crystal; symmetry; case; theory; remark; ΔE_sub [eV]
trigonal Sn3Ca9O2; P-3m1; Mg_Ca (14-fold site), 1 in 18; HSE06; -; 1.22
orthorhombic In3Sc2YN6; Pmmm; C_N (next to 2 In and 4 Sc), 1 in 12; HSE06; doubtful: it includes the strain energy of another functional's geometry; 4.05
CaMo6Se8; R-3; Te substituting for Se (next to 1 Ca and 3 Mo), 1 in 16; N12; -; 0.94
rhombohedral BaB2PbO6; R-3; P_O, 1 in 24; r2SCAN+rVV10; doubtful: it includes the strain energy of another functional's geometry; 5.48
Ta2NbIn2S6; C2; Te substituting for S, 1 in 18; PET-OMAD-S (machine-learned potential); -; 1.45
tetragonal CuSc4Mg3; P4/mmm; Li_Mg (13-fold site), 1 in 12; PBEsol; -; 0.53
tetragonal RuV5Ge2; P-4m2; Fe_Ru, 1 in 4; r²SCAN; -; 1.19
hexagonal ordered Ba0.5Ca0.5S; P6_3/mmc; Y_Ca, 1 in 8; PBEsol; -; 0.01
tetragonal ordered GaP0.125As0.875; I-42m; Be_Ga (next to 3 As and 1 P), 1 in 16; PET-OMAD-S (machine-learned potential); -; 0.44
Ti2Ni9Sb; P4/mmm; Si substituting for Sb, 1 in 4; r²SCAN; -; -1.27
InGaAl2P4; I-4; Cd substituting for Al (site 2 of 2), 1 in 10; HSE06; doubtful: it includes the strain energy of another functional's geometry; 2.42
cubic Nb3Sb2Te5; I-43m; Pb_Sb, 1 in 8; r²SCAN; -; 0.99
orthorhombic ordered SrGa1.5Al2.5; C222; Ni_Al (site 2 of 4), 1 in 15; MACE-MPA-0 (machine-learned potential); -; -0.50
monoclinic SnSi6Ge7; Cm; Sb_Ge (site 7 of 7), 1 in 21; r²SCAN; doubtful; 1.09
NaLi2AsO4; Pmn21; Cl substituting for O (site 2 of 3), 1 in 16; r2SCAN+D3(BJ); doubtful: it includes the strain energy of another functional's geometry; 2.95
tetragonal Rh2CaP2; I4/mmm; Pt_Rh, 1 in 10; PBEsol; -; 0.63